DFT results

Q: What does GGA-PBEsol give for a La2Ni3Ge(11-20) slab (P-6m2, hexagonal) (slab thickness = 8.2 Å)?
A: The vacuum work function is 3.65 eV.

Q: What does GGA-PBEsol give for Ba2Ir2AlIn7 (P2/m, monoclinic)?
A: The isotropic aggregate VP is 3.526 km s⁻¹, the shear sound speed (polycrystalline) is 2.002 km s⁻¹ and the Debye characteristic temperature from elastic data is 229.4 K.

Q: What does r2SCAN+D3(BJ) give for a vanadium-for-molybdenum substitution in Nb2Mo2O11 (R-3m, rhombohedral) (site fraction 1/4)?
A: The a-axis lattice constant is 5.634 Å, the length of lattice vector c is 24.83 Å, the average distance from the dopant site to its 4 nearest neighbors is 1.709 Å and the volume change per atom is -1.366 %.

Q: What does r2SCAN meta-GGA give for a neutral C vacancy in Sc4CN (P2/m) (24-atom cell)?
A: The average DOS within approximately ±0.4 eV of the Fermi level is 0.796 states/eV per atom.

Q: What does r2SCAN meta-GGA give for a neutral Ta-on-Ge antisite (site 1 of 2) in TaTi3Si2Ge2 (Pmm2) (32-atom cell)?
A: The average outward movement of the atoms coordinating the defect site is -0.016 Å and the maximum host-atom displacement Δr_max is 0.175 Å.

Task: estimate the r2SCAN meta-GGA result for the (111) surface of C (Fd-3m) (4.1 Å film, hydrogen-capped).
Answer: z_max − z_min of the non-H nuclei in the slab 2.529 Å and d_min (non-H atoms only) 1.534 Å

Q: What does GGA-PBEsol give for Ti5In2Bi (Fmmm, orthorhombic)?
A: The average volume per atom is 18.3 Å³ per atom.

Task: estimate the GGA-PBEsol result for ordered Hf0.75Zr0.25Si2 (Cm, monoclinic).
Answer: isotropic aggregate VP 6.088 km s⁻¹, shear sound speed (polycrystalline) 3.709 km s⁻¹ and Debye characteristic temperature from elastic data 484.3 K

Q: What does r2SCAN meta-GGA give for a chlorine-for-oxygen substitution (4-fold site) in BaTiAs2O8 (P-3, trigonal) (site fraction 1/24)?
A: The a-axis lattice constant is 5.205 Å, the length of lattice vector c is 7.684 Å, the d_avg (doped site to nearest atom) is 2.596 Å and the volume change per atom is 4.426 %.

Q: What does r2SCAN+SOC give for the neutral indium self-interstitial in CuIn2Bi2 (C2/c, monoclinic) (vs. pure elements, 30 atoms/cell) (remark: doubtful: it includes the strain energy of another functional's geometry)?
A: The defect formation energy is 1.17 eV.

Task: estimate the HISS result for Be6Mn8Si6O24SeS (P23, cubic) (remark: not the ground state; doubtful).
Answer: direction-averaged hole mass mh (harmonic mean) 6.189 m0

Q: What does r2SCAN meta-GGA give for a TiMnFePt(1 1 0) slab (F-43m, cubic) (slab thickness = 6.4 Å) (remark: doubtful)?
A: The magnetization M is 1.22 μB per atom.